- Al5P2As3 (C2): HSE06 calculated lowest direct bandgap 2.579 eV
- GaIn4Sb5 (Imm2), -2.4% biaxial strain in the (001) plane: HSE06 calculated lowest direct bandgap 0.341 eV; vs expt.: unstrained Ga0.2In0.8Sb (alloy, F-43m): band gap = 0.23 eV (polycrystal, 300 K, electrical and optical)
- HgMgS2 (P3m1): LDA+SOC calculated lowest direct bandgap 0.491 eV
- Cd3Se4Zn (P-43m): HSE06 calculated lowest direct bandgap 1.701 eV
- BrLaTe (P4/nmm): LC-ωPBE calculated lowest direct bandgap 5.589 eV
- F6HfMg (R-3), on the lattice of MgTiF6: revPBE0+SOC calculated lowest direct bandgap 10.92 eV
- AlInS5Te (P1), on the lattice of InGaTeS5: LDA calculated lowest direct bandgap 1.716 eV
- Al2AsB2P3 (P3m1): HSEsol calculated lowest direct bandgap 0.987 eV
- Ba2LaSbO6 (R-3): DD-PBE0 calculated lowest direct bandgap 6.673 eV
- CdCl2F2Rb2 (I4/mmm): HSE06 calculated lowest direct bandgap 5.554 eV
- Li2Na2O4Sn (C2/m), +1.5% uniaxial strain along [100]: CAM-B3LYP calculated lowest direct bandgap 6.824 eV
- In2N4ScY (Pmm2), -1% uniaxial strain along [001]: evGW0@r2SCAN calculated lowest direct bandgap 2.567 eV